Computed values

- InSb-IV (Cmcm), 121Sb Mössbauer spectrum: r2SCAN+rVV10 mean isomer shift against InSb -1.33 mm/s
- ZrGeSe3S (Cmc2_1): hybrid DFT (HSE06) calculated least direct gap 1.34 eV, calculated band gap with spin-orbit coupling 1.25 eV